At the r2SCAN+D3(BJ) level, a neutral Hf vacancy (site 1 of 2) in Hf2TiGeO8 in Pmmm (36-atom cell, from the pure elements) shows a defect formation enthalpy ΔH_f of 17.3 eV.

At the rSCAN level, the neutral As self-interstitial in hexagonal scandium arsenide (ScAs) in P6_3/mmc (32-atom cell, Sc-rich) (remark: doubtful: it includes the strain energy of another functional's geometry) shows a defect formation enthalpy ΔH_f of 5.3 eV.